Computed values

formula; symmetry; system; theory; result
CoIrNi2Cu4; Pm; 1 + 1 superlattice; DFT (PBE); "mean distance from Co to its 12 nearest neighbours 2.572 Å; mean distance from Ir to its 12 nearest neighbours 2.579 Å"
Pd2Fe2CoPtNi2; Pmmm; 2/2 SL; DFT (PBE); mean distance from Co to its 12 nearest neighbours 2.608 Å